Calculated properties

Calculations on the band of the antisymmetric C-H stretch of CH3 bonded to C (4 modes per cell) at the reacting site after the step ZnEt2 → ZnEt* + Et* on bare Ir(111) (1.0 nm² cell) with rev-vdW-DF2 (remark: the product may have lower forms) yield a mean length of the stretching bonds of 1.106 Å. With DFT-HSE06, we obtain for polar orthorhombic (Pca21) ZrO2 with La on 12.5% of the cation sites and W on 6.25% of the cation sites (stress-free, one quasi-random Zr26La4W2O64 cell, single domain, axis 1 the long one and 3 along the polarization as counted from fluorite) (remark: not checked against measurements) an elastic constant C11 of 204 GPa, an elastic constant C22 of 323 GPa, an elastic constant C33 of 322 GPa, an elastic constant C23 of 119 GPa, an elastic constant C13 of 55 GPa and an elastic constant C12 of 91 GPa. Calculations on the insertion channel of the gas-phase SiF2 + InF3 reaction leading to In(SiF3)F2 with ωB97X-D3(BJ) yield a Hirshfeld charge on the In in the product of 0.73 e and a Hirshfeld charge on the Si in the product of 0.49 e. Calculations on SiO2 (silica) (P4_2/mnm, no. 136) (rutile type, tensile loading in the [001] direction, transverse and shear stresses relaxed) with DFT-r2SCAN (remark: past the first instability in r2SCAN) yield a true tensile stress (at 17.5% tensile strain) of 62.0 GPa, a true tensile stress (at 20% tensile strain) of 64.5 GPa, a true tensile stress (at 22.5% tensile strain) of 65.9 GPa, a true tensile stress (at 25% tensile strain) of 66.7 GPa, a true tensile stress (at 27.5% tensile strain) of 66.3 GPa and a true tensile stress (at 30% tensile strain) of 65.4 GPa. Calculations on an In atom (bonded to 6 O at 2.13 to 2.42 Å) in amorphous InZnO_x (In/Zn = 5/1) (quenched sample no. 6, free of defects) with LAK on r2SCAN geometries (remark: such values missed their lab check, which had only other elements; a learned potential made the glass) yield a quadrupole coupling C_Q of ¹¹⁵In of 233 MHz. Calculations on the N_{O}-Cu_{i} complex in alpha-aluminum oxide (R-3c, no. 167) (charge +2, spin 1, about C1 symmetry, nucleus: O with 4 Al at 1.90 to 2.09 Å and 1 Cu at 1.94 Å, 1.94 Å from the atom with the most spin, mean of 2 alike) with DFT-HSE06 yield a principal ¹⁷O hyperfine value (smallest in size) of -8.69 MHz, a principal ¹⁷O hyperfine value (middle in size) of -9.31 MHz, a principal ¹⁷O hyperfine value (largest in size) of -45.0 MHz and a core-polarization part of the isotropic ¹⁷O hyperfine coupling of 9.55 MHz. Calculations on a single O atom inserted into amorphous W39Si23N38 (one cell, highest-energy saddle of the lowest-barrier percolating path, nearby atoms: Si 1.70 Å, Si 1.81 Å, N 2.34 Å, ZPE omitted) with RPBE on rescaled r2SCAN geometries (remark: not checked against measurements; a most stable site has a host atom moved to another place, and a lower one may have been missed; for H in metallic glasses such barriers are mostly above the measured ones; a learned potential made the glass) yield an activation energy of diffusion of 2.86 eV. Calculations on interstitial Ag in HfSiO4 (I41/amd) (with the pure elements as reservoirs) with rev-vdW-DF2 with HSE06 band edges (remark: a lower state may be missing; not checked against measurements) yield a formation energy with Fermi level in mid gap of 5.53 eV and a most stable charge with Fermi level in mid gap of 1 e. With DFT-r2SCAN, we obtain for an O atom (bonded to 1 In, 1 Ga and 1 Zn; 3.92 Å from the defect) at an O vacancy with one H 4.4 Å away (charge -1; as H on metal; the missing O was bonded to 3 In; the metals nearest to the vacant site are In at 1.5 Å, In at 2.2 Å, Ga at 2.5 Å, In at 2.7 Å and In at 3.5 Å) in amorphous In-Ga-Zn-O (In:Ga:Zn = 3:1:2) (remark: such values missed their lab check; a learned potential made the glass; it may ionize in a larger cell; metals trap two of the electrons, and in HSE06 such forms are almost never as stable as charge +1; includes a lasting rearrangement of the glass) a quadrupole coupling C_Q of ¹⁷O of 5.21 MHz and a field-gradient asymmetry η of 0.66. Calculations on an O atom (bonded to 4 In; 2.80 Å from the defect) at interstitial H (charge -1; as H on metal; nearest metals In at 2.0 Å, In at 2.1 Å, In at 2.4 Å, In at 2.8 Å and In at 3.3 Å) in glassy In2O3 with LAK on r2SCAN geometries (remark: such values missed their lab check; a learned potential made the glass; usually not the lowest form at this charge) yield a quadrupole coupling C_Q of ¹⁷O of -2.74 MHz. With ωB97M-V/SMD//B3LYP-D4 with no outer waters, we obtain for [Ta(C6H5O3)(OH)4] in water (distorted octahedral, singlet, ligand bound by 1 carbonyl O and 1 phenolic O; ligand, in any protonation state: maltolate) an intrinsic atomic orbital charge on Ta of 1.99 e, an intrinsic atomic orbital charge on the maltolate ligand of -0.33 e, a mean intrinsic atomic orbital charge per hydroxide ligand of -0.41 e and an intrinsic atomic orbital charge on the most positive H of 0.421 e. Calculations on the ligand-exchange reaction (COD)Pt(CH3)2 + SiH2I2 → (COD)Pt(CH3)I + SiH2ICH3 in the gas phase (cod: 1,5-cyclooctadiene) with transition-state theory with Eckart tunneling on PW6B95-D3(BJ)//ωB97X-D3(BJ) (remark: not checked against measurements; part of the path wasn't followed, so the barrier may be higher) yield a log10 of the rate constant in cm³ molecule⁻¹ s⁻¹ (100 °C, high-pressure limit) of -26.8, a log10 of the rate constant in cm³ molecule⁻¹ s⁻¹ (200 °C, high-pressure limit) of -24.7, a log10 of the rate constant in cm³ molecule⁻¹ s⁻¹ (300 °C, high-pressure limit) of -23.3 and a log10 of the rate constant in cm³ molecule⁻¹ s⁻¹ (400 °C, high-pressure limit) of -22.4. With PBEsol on HSE06 geometries, we obtain for an O vacancy (charge 0; 0.9 Å into the amorphous SiO2 from the interface; nearest its centre are Si at 1.4 Å, Si at 1.4 Å and O at 2.4 Å) in a stack of SiO2 on Si(110) (remark: atoms' shifts narrowly missed their lab check; one small model of the interface) an initial-state Si 2p binding-energy shift caused by the defect (one atom 3.3 Å from the defect's centre, the lower in value of 2 sorts there) of 0.09 eV, an initial-state Si 2p binding-energy shift caused by the defect (one atom 3.3 Å from the defect's centre, the higher in value of 2 sorts there) of 0.24 eV, an initial-state O 1s binding-energy shift caused by the defect (one atom 3.5 Å from the defect's centre) of 0.02 eV, an initial-state O 1s binding-energy shift caused by the defect (mean over 2 atoms 3.7 Å from the defect's centre) of 0.01 eV, an initial-state O 1s binding-energy shift caused by the defect (mean over 2 atoms 3.8 Å from the defect's centre) of 0.02 eV and an initial-state O 1s binding-energy shift caused by the defect (one atom 3.9 Å from the defect's centre) of 0.02 eV. With LAK on r2SCAN geometries, we obtain for arsenic-doped diamond (Fd-3m, 0.781% of C sites substituted, 1.4×10²¹ cm⁻³) (neutral dopants in a periodic supercell, undoped r2SCAN lattice parameters, without SOC) (remark: the same calculation in HSE06 missed its lab check) a computed change in the band gap on doping (between the host-like band edges) of -0.136 eV. With DFT-r2SCAN, we obtain for Cl solute at the coincidence interface between Ru(0001) and Ti(0001) (occupying the Ru lattice site 0.5 Å from the boundary plane, 1.01 nm² of interface per impurity atom, 16:13 surface cell coincidence, in-plane misorientation 13.9°, Ti slab strained by 2.2% and 2.2%) (remark: not checked against measurements; an idealized interface, with no sites tried inside the Ti; a lower structure may exist; a lower, rearranged form isn't counted) a segregation energy from a substitutional site in bulk Ru (negative if bound) of -1.85 eV. Calculations on the reaction Si3H8* → SiH3SiH2* + SiH3* on Si-terminated C54-TiSi2(111) precovered with 3.7 N(CH3)2 per nm² (1.36 nm² cell) with harmonic transition-state theory on RPBE//rev-vdW-DF2 (remark: the layer rearranges into a higher form than its reference, and a lower one may exist; a lower path, on which other bonds change too, may exist) yield a log10 of the backward rate constant in s⁻¹ (300 °C, per site at unit coverages) of 2.6. Calculations on SiH3N(CH3)2* on TaSi2(10-12) (Si-terminated) with 6.5 I per nm² pre-adsorbed (supercell area of 1.53 nm²) with optB88-vdW//rev-vdW-DF2 (remark: the same calculation in rev-vdW-DF2 missed its lab check on clean surfaces; the surface itself rearranges; an adsorbed state may be short-lived; it may split as it lands; the search may have missed a lower arrangement of the layer; it binds differently on the clean surface) yield a change in adsorption energy from the clean surface (positive if weaker) of 0.90 eV. Calculations on the aqueous oxidation of the Si-C bond of Si(OH)F2-CH2SiH3 (a cluster model of SiC or SiCO) by H2SO5 (3 further explicit waters, etchant at 1 mol/L, its parts already together, multistep oxidation) with ωB97M-V/C-PCM//B3LYP-D4 (remark: this method missed its lab check; probably too high, as this functional overestimates saddles with a long O-O bond) yield a Gibbs energy of the second transition state relative to the separated reactants (C-O forms, Si-C breaks, O-O breaks and H transfer, 25 °C) of 131.8 kJ/mol. Calculations on the reaction MoH2(cyclo[CCHCHCHCH])(Cp)* → MoH2(Cp)* + cyclo[CCHCHCHCH]* on Mo/Si-terminated tetragonal MoSi2(110) with harmonic transition-state theory on r2SCAN+rVV10//rev-vdW-DF2 (remark: the same calculation in rev-vdW-DF2 missed its lab check on barriers) yield a log10 of the backward rate constant in s⁻¹ (300 °C, per site at unit coverages) of 2.2. Calculations on the Co adatom on pseudomorphic 2 ML Nb/Ta(110) with RPBE (remark: not checked against measurements; functionals disagree on its spin; the added element's arrangement is assumed) yield a hopping diffusion barrier in the easiest direction of 0.377 eV. Calculations on the band of the antisymmetric Hf-N stretch of N bonded to two C and Hf (mixed with the rock of CH3 bonded to N; symmetric N-C stretch of CH3 bonded to N; one mode per cell) at the reacting site after the step S-H* + Hf(NMe2)4 → S-Hf(NMe2)3* + HNMe2 on Ge(100)-(2×1) with 0.5 ML SH and 0.5 ML H (one of each on every dimer, SH all on one side of the row) (1.3 nm² surface cell) with DFT-PBEsol (remark: not checked against measurements; the product may have lower forms; rough, from few k-points) yield an infrared intensity (per cell, summed over both in-plane directions) of 32 km/mol. With HSE06 ΔSCF on r2SCAN+rVV10 geometries, we obtain for a surface F atom (bonded to Al; 0.1 Å below the adsorbate-free surface's top heavy atom; F-Al 1.67 Å; one of 2 alike) beside intact adsorbed aniline on AlN(0001) slab with three F adatoms per four first-layer Al atoms (θ = 1.00 nm⁻²) (remark: its lab check passed, but had no case like this; the slab has an unscreened polarization field; the slab's own field lowers the top's lines by roughly 0.55 eV against the substrate's; a bond of the surface opens) a core-level F 1s binding energy (from the vacuum level of the adsorbate-free surface, calibrated to one measured line) of 690.65 eV. With LAK on r2SCAN geometries, we obtain for an O atom (bonded to 1 In and 3 Zn; 3.51 Å from the defect) at interstitial H (charge +1; as a hydroxyl; nearest metals Zn at 2.4 Å, Zn at 2.4 Å, Zn at 2.6 Å, Zn at 2.6 Å and In at 2.6 Å) in amorphous In-Zn oxide (In:Zn = 1:3) (remark: such values missed their lab check; a learned potential made the glass) a quadrupole coupling C_Q of ¹⁷O of 2.16 MHz. Calculations on planar-constrained hexagonal h-GaN with 33.3% of the cations replaced by Gd (in-plane lattice fixed to that of wurtzite (0001) at -2% biaxial strain, one Ga32Gd16N48 special quasirandom structure) with DFT (LDA) (remark: not checked against measurements) yield a lattice constant a of 3.306 Å and a lattice constant c of 5.736 Å.